{"compound": "baddeleyite-type HfO2", "system": "C_O-H_i pair, O site with 3 Hf ligands, mean bond length 2.08 Å, net spin moment 0 μB when the charge is +3 and 1 μB when it is +2, metastable geometry at charge +3", "method": "DD-r2SCAN", "remark": "it has rearranged away from the named sites; one charge is never the lowest (negative U)", "configuration-coordinate difference ΔQ between the q = +3 and q = +2 equilibrium geometries [amu^½ Å]": 5.67, "largest shift in atomic position between the relaxed +3 and +2 charge states [Å]": 0.77}
{"compound": "β-Si3N4", "system": "Os_Si defect, total magnetic moment 1 μB for q = -1 and 0 μB for q = -2, metastable configuration at q = -1", "method": "HISS", "remark": "one charge is never the lowest (negative U); the spin is unsure", "configuration-coordinate difference ΔQ between the q = -1 and q = -2 equilibrium geometries [amu^½ Å]": 2.36, "largest shift in atomic position between the relaxed -1 and -2 charge states [Å]": 0.16}